Cu5(SeO3)4Cl2 (P21/c) by r²SCAN+U → bulk modulus 39 GPa
orthorhombic LaScO3 (Pnma) by r²SCAN → density 5.78 g/cm³, energy above competing phases -63 meV/atom, cohesive energy 7.13 eV/atom; vs measured: density = 5.786 g/cm³ (perovskite, from unit-cell volume)
Mg4VO5 (I4/m), temperature: 300, grain: 20, mass of: V, mass: 24.3 by Boltzmann equation in r²SCAN+U, with V's mass set to 24.3 (remark: without scattering by spins) → lattice thermal conductivity along b at 300 K by the Boltzmann equation in r2SCAN+U, with one element's mass changed 39.17 W/(m K), lattice thermal conductivity along c at 300 K by the Boltzmann equation in r2SCAN+U, with one element's mass changed 37.87 W/(m K), mean lattice thermal conductivity in grains of 20 nm at 300 K by the Boltzmann equation in r2SCAN+U, with one element's mass changed 12.94 W/(m K)
CdIn2GeAs4 (I-42m) by r²SCAN+rVV10 → energy of formation -0.24 eV/atom
SrNH (Pnma), element: N, hole: whole by r²SCAN, with a whole hole → first inflection of the N K edge with a whole hole 397.5 eV, first peak of the N K edge with a whole hole 398.0 eV, cross-section at the first peak of the N K edge with a whole hole 1.233 Mb, tallest peak of the N K edge with a whole hole 399.8 eV
orthorhombic LaTiO3 (Pnma), double counting: following, kelvin: 600 by r²SCAN+DMFT at 600 K → magnetic ions' share of the states at the poorer edge of the gap by DMFT, taken as 0 if there is no gap or a wide band sets it 0.00 %
Cd4ZnSe5 (R3m) by AMSET without the carriers' screening of phonons (r²SCAN's bands fitted to HSE06's, with spin-orbit coupling) → mobility of electrons at 900 K by AMSET 97 cm²/(V s), peak power factor with electrons at 900 K by AMSET 4.5 μW/(cm K²), Seebeck coefficient with 10¹⁹ electrons per cm³ at 900 K by AMSET -184 μV/K, peak figure of merit with electrons at 900 K for an assumed lattice 0.32, mobility of electrons at 900 K by AMSET along the second-best axis 100 cm²/(V s), rate at which polar phonons scatter electrons in the pure crystal at 900 K 122.4 per ps
In2V2O7 (C2/m), (110) surface plane by r²SCAN → surface energy 0.92 J/m2